compound  symmetry  system  method  remark  result
α-quartz silicon(IV) oxide  P3_221  defect pair of B substituting for Si and S substituting for O, charge +2, spin 1/2, about C1 symmetry, nucleus: S with 1 O at 1.58 Å and 1 Si at 2.36 Å, part of the defect and with the most spin  r2SCAN on HSE06 geometries  the sign means little, as η is near 1  C_Q(³³S) -36.3 MHz
baddeleyite-type hafnium dioxide  -  defect pair of S substituting for O and Ti substituting for Hf, charge +1, spin 1/2, on the O site with 3 Hf at a mean 2.08 Å, about C1 symmetry, nucleus: S with 1 O at 2.27 Å, 1 Ti at 2.32 Å and 3 Hf at 2.49 to 2.87 Å, part of the defect and with the most spin  PBEsol on HSE06 geometries  this charge is never the stable one  C_Q(³³S) -29.3 MHz; spin density integrated over the atom's Voronoi cell 0.465 electrons